{"compound": "reaction Mo(N(CH3)2)4* + H* → Mo(N(CH3)2)3* + HN(CH3)2* on Si-terminated tetragonal MoSi2(112)", "method": "optB88-vdW//rev-vdW-DF2", "remark": "this method puts whole depositions too far uphill", "ΔE_rxn (species adsorbed separately) [eV]": -1.88}
{"compound": "reaction HfCp2(NH)Cl* → HfCp2Cl* + NH* on Hf/N-terminated HfN(100)", "method": "rev-vdW-DF2", "remark": "this method puts whole depositions too far uphill", "ΔE_rxn (species adsorbed separately) [eV]": 1.04}
{"compound": "hydroxylated α-cristobalite SiO₂(101) with 4.9 single silanols per nm²", "system": "reaction O-H* + Ni(iPr-amd)2 → O-Ni(iPr-amd)* + HiPr-amd (first ligand exchange; iPr-amd = N,N'-diisopropylacetamidinato), 1.63 nm² cell", "method": "r2SCAN+rVV10", "remark": "not checked against measurements; the path was followed in a higher electronic state", "reaction energy ΔE, separated reactants → adsorbed products (before desorption) [eV]": -1.70, "energy needed to release the adsorbed product into the gas phase [eV]": 1.28}
{"compound": "elementary step *CH₃OH → *CH₂OH + *H on Ru(0001) in the presence of 1.9 adsorbed MeCp per nm²", "system": "1.59 nm² cell", "method": "r2SCAN+rVV10//rev-vdW-DF2", "remark": "not checked against measurements", "ΔE_rxn (species adsorbed separately) [eV]": -0.46}
{"compound": "CCHCO* dissociation into CHC* and CO* on Ir(100)", "method": "optB88-vdW//rev-vdW-DF2", "remark": "not checked against measurements", "ΔE_rxn (species adsorbed separately) [eV]": -1.26}
{"compound": "Ge(110) covered by 1 ML H (one per top Ge atom)", "system": "etch step (*Ge)(*GeH)GeH2 + H(g) → (*GeH)GeH3 + *Ge• (H• breaking the Ge-Ge back bond; once the site has reacted with 1 H2), 1.36 nm² cell", "method": "HSE06-D3(BJ)//r2SCAN+rVV10", "remark": "not checked against measurements", "energy of reaction, separated reactants to product [eV]": -1.33}
{"compound": "SiCl₂-elimination step cyclo[CH(SiCl₂)CHCHCHCH]* → (Cp)* + SiCl₂* on a Si/Ti-terminated C54-TiSi₂(131) slab (cell axes ordered a < b < c)", "method": "optB88-vdW//rev-vdW-DF2", "remark": "not checked against measurements", "ΔE_rxn (species adsorbed separately) [eV]": -1.27}
{"compound": "Si(100)-(2×1), with one F on each dimer atom", "system": "etch step (*Si)2(*SiF)SiF + NF3(g) → (*Si)(*SiF)SiF2 + *Si(NF2) (NF3 breaking the Si-Si back bond), 1.18 nm² cell", "method": "rev-vdW-DF2//r2SCAN+rVV10", "remark": "not checked against measurements; other bonds change too", "relative energy of the product (separated reactants = 0) [eV]": -1.74}